Simulation summary

Formula  Case  Functional  Remark  log₁₀ of the forward rate constant kf (s⁻¹) at 200 °C  log₁₀ of the forward rate constant kf (s⁻¹) at 300 °C  log₁₀ of the forward rate constant kf (s⁻¹) at 400 °C  log10 of the site-normalized backward rate constant in s⁻¹ at unit coverages, 300 °C
the reaction cyclo[CH(O)CHCHCHCHCH]* → cyclo[CCHCH(O)CHCHCH]* + H* on Mo(321)  -  harmonic transition-state theory on optB88-vdW//rev-vdW-DF2  the same calculation in rev-vdW-DF2 missed its lab check on barriers  1.3  3.4  4.8  2.2
the reaction Al(acac)(CH3)* → Al(CH3)* + acac* on Ru(10-15)  acac: acetylacetonate  harmonic transition-state theory on r2SCAN+rVV10//rev-vdW-DF2  the same calculation in rev-vdW-DF2 missed its lab check on barriers; the saddle is mainly another motion than the bond's breaking  2.5  4.7  6.2  4.4